Computed values

Formula; Space group; Case; Theory; Remark; Density of states at the Fermi level [states/(eV atom)]
cobalt disilicide; Fm-3m; randomly placed Cl atoms on Co sites, 5.8 per 100 lattice sites, or 17% of the Co sites; DFT-PBEsol; "many defects may have changed form on relaxing; not fully relaxed"; 0.23
Cr3Si; Pm-3n; randomly placed Cr vacancies, 6.2 per 100 lattice sites, or 8% of the Cr sites, begun with parallel moments; r²SCAN on PBEsol geometries; "from only one cell; this functional tends to overestimate metals' moments"; 0.61
nickel monoaluminide; Pm-3m; randomly placed Pt atoms on Ni sites, 25.0 per 100 lattice sites, or 50% of the Ni sites; r²SCAN on PBEsol geometries; -; 0.34
Pt2Si; I4/mmm; free-standing 1.43 nm thick (112) film, 7 atomic layers; PBEsol + non-self-consistent spin-orbit coupling on rescaled r²SCAN geometries; -; 0.356